{"formula": "ZrOS", "sg": "P213", "case": "(110) surface, ending in S over ZrOS", "xc": "r2SCAN meta-GGA", "surface energy [J/m2]": 0.95}
{"formula": "Sr-Zn-Bi compound SrZnBi2", "sg": "No. 139", "case": "(001) facet, outermost layer half a plane of Bi, subsurface Sr", "xc": "r²SCAN+rVV10", "surface energy [J/m2]": 0.83}
{"formula": "In3(PO4)2", "sg": "I-43d", "case": "(110) surface, ending in half a plane of O over O (out of PO3), half a plane of In2P2O4, PO2 (out of PO3), half a plane of O and In4O2", "xc": "r2SCAN meta-GGA", "surface energy [J/m2]": 0.85}
{"formula": "AlNO2Zn2", "sg": "No. 36", "case": "(010) facet, outermost layer AlN, subsurface Zn2O2", "xc": "r2SCAN meta-GGA", "surface energy [J/m2]": 1.53}
{"formula": "N-Nb2O5", "case": "(001) facet, outermost layer 3 O, subsurface O, 3 O and 4 Nb", "xc": "r2SCAN meta-GGA", "surface energy [J/m2]": 0.59}
{"formula": "silver copper tantalum telluride Ag2CuTaTe4", "sg": "No. 111", "case": "(001) facet, outermost layer half a plane of Cu, subsurface 2 Te", "xc": "r²SCAN+rVV10", "surface energy [J/m2]": 0.48}
{"formula": "Pt3Al", "sg": "Pm-3m", "case": "(100) surface, ending in half a plane of Pt over PtAl", "xc": "r2SCAN meta-GGA", "surface energy [J/m2]": 2.14}
{"formula": "U-Pb compound UPb", "sg": "No. 141", "case": "(112) facet, outermost layer UPb, subsurface UPb", "xc": "r2SCAN meta-GGA", "surface energy [J/m2]": 0.83}
{"formula": "barium lanthanum cobalt oxide Ba2La2Co4O11", "sg": "No. 47", "case": "(011) facet, outermost layer half a plane of O, subsurface O", "xc": "r2SCAN meta-GGA", "surface energy [J/m2]": 0.87}
{"formula": "half-Heusler RhScTe", "case": "(100) facet, outermost layer half a plane of Rh, subsurface ScTe", "xc": "r2SCAN meta-GGA", "surface energy [J/m2]": 1.17}
{"formula": "GdBe13", "sg": "Fm-3c", "case": "(111) surface, ending in half a plane of Be over half a plane of Be, half a plane of Be and 3 Be", "xc": "r2SCAN meta-GGA", "surface energy [J/m2]": 2.58}
{"formula": "A15 GeV3", "case": "(100) facet, outermost layer half a plane of V, subsurface V2Ge", "xc": "r2SCAN meta-GGA", "surface energy [J/m2]": 2.35}
{"formula": "AsSb3Te6", "sg": "No. 11", "case": "(10-1) facet, outermost layer Te, subsurface Sb", "xc": "r²SCAN+rVV10", "surface energy [J/m2]": 0.29}
{"formula": "ordered Ba0.25Sr0.75TiO3", "sg": "No. 107", "case": "(100) facet, outermost layer half a plane of Ti4O8, subsurface BaSr3O4", "xc": "r2SCAN meta-GGA", "surface energy [J/m2]": 1.29}
{"formula": "SeSiZr", "sg": "No. 129", "case": "(001) facet, outermost layer Se, subsurface Zr", "xc": "r2SCAN meta-GGA", "surface energy [J/m2]": 0.15}
{"formula": "CuMnO6Sb", "sg": "No. 102", "case": "(110) facet, outermost layer 3 O, subsurface Cu2Mn2Sb2O6", "xc": "r²SCAN+U", "surface energy [J/m2]": 1.16}
{"formula": "chromium phosphide CrP2", "sg": "No. 12", "case": "(001) facet, outermost layer P, subsurface Cr", "xc": "r2SCAN meta-GGA", "surface energy [J/m2]": 1.58}
{"formula": "L21 GaNi2Ta", "case": "(111) facet, outermost layer half a plane of Ga, subsurface Ni", "xc": "r2SCAN meta-GGA", "surface energy [J/m2]": 2.10}
{"formula": "anti-ThCr2Si2-type BiGd2O2", "case": "(103) facet, outermost layer O, subsurface Gd2Bi", "xc": "r2SCAN meta-GGA", "surface energy [J/m2]": 0.82}
{"formula": "scandium rhodium silicide ScRh2Si2", "sg": "No. 139", "case": "(001) facet, outermost layer half a plane of Sc, subsurface Si", "xc": "r2SCAN meta-GGA", "surface energy [J/m2]": 1.67}
{"formula": "As2BaGeO8", "sg": "No. 12", "case": "(11-2) facet, outermost layer O, subsurface O, O, O and BaGeAs2", "xc": "r2SCAN meta-GGA", "surface energy [J/m2]": 0.62}
{"formula": "NaMnF4", "sg": "P21/c", "case": "(001) surface, ending in F over F and NaMn", "xc": "r²SCAN+U", "surface energy [J/m2]": 0.39}
{"formula": "Cu-Ag-Zn compound CuAgZn2", "sg": "No. 123", "case": "(102) facet, outermost layer Zn, subsurface CuAg", "xc": "r2SCAN meta-GGA", "surface energy [J/m2]": 1.14}
{"formula": "HgZnS2", "sg": "Pmc21", "case": "(010) surface, ending in HgS over Zn", "xc": "r2SCAN meta-GGA", "surface energy [J/m2]": 0.26}
{"formula": "layered perovskite La2Li2O10Ti3", "case": "(103) facet, outermost layer half a plane of TiO, subsurface O", "xc": "r2SCAN meta-GGA", "surface energy [J/m2]": 1.21}
{"formula": "Ta4SiC2", "sg": "Cmcm", "case": "(130) surface, ending in Si over Ta", "xc": "r2SCAN meta-GGA", "surface energy [J/m2]": 1.91}
{"formula": "stannite CdCu2Se4Sn", "sg": "No. 121", "case": "(001) facet, outermost layer half a plane of Cu, subsurface 2 Se", "xc": "r2SCAN meta-GGA", "surface energy [J/m2]": 0.27}
{"formula": "TaRu3", "sg": "Pm-3m", "case": "(111) surface, ending in TaRu3 over TaRu3", "xc": "r2SCAN meta-GGA", "surface energy [J/m2]": 2.50}
{"formula": "SmCu2Ge2", "sg": "I4/mmm", "case": "(101) surface, ending in half a plane of Sm over Cu", "xc": "r2SCAN meta-GGA", "surface energy [J/m2]": 1.43}
{"formula": "strontium rhodium oxide Sr2RhO4", "sg": "No. 139", "case": "(101) facet, outermost layer half a plane of O, subsurface Sr", "xc": "r2SCAN meta-GGA", "surface energy [J/m2]": 1.28}
{"formula": "SrIn3", "sg": "P63/mmc", "case": "(10-10) surface, ending in Sr over In", "xc": "r2SCAN meta-GGA", "surface energy [J/m2]": 0.49}
{"formula": "cesium magnesium hydride CsMgH3", "sg": "No. 166", "case": "(10-14) facet, outermost layer half a plane of Mg2H2, subsurface 2 H", "xc": "r2SCAN meta-GGA", "surface energy [J/m2]": 0.31}